Simulation summary

We ran GGA-PBEsol on Ta4W4Mo3 (C2/m) and found that its V/N is 16.2 Å^3/atom.
We ran GGA-PBEsol on MgCd3Zn2Te5Se (Cm) and found that its V/N is 30.9 Å^3/atom.
We ran HSE06 on YBiNb2O8 (I-4) and found that its V/N is 12.8 Å^3/atom.
We ran HSE06 on Ba2Zn3TlSn4 (P-4m2) and found that its V/N is 27.5 Å^3/atom.
We ran MACE-MPA-0 (machine-learned potential) on Fe5Co (P2/m) and found that its V/N is 11.8 Å^3/atom.
When TiNb2Ge6 (C222) is calculated with PET-OMat-S (machine-learned potential), the V/N is 16.4 Å^3/atom.
When Ta3MoGa2C2 (P3m1) is calculated with GGA-PBEsol, the V/N is 13.8 Å^3/atom.
When Sc2Pd2Ga (Immm) is calculated with GGA-PBEsol, the V/N is 17.7 Å^3/atom.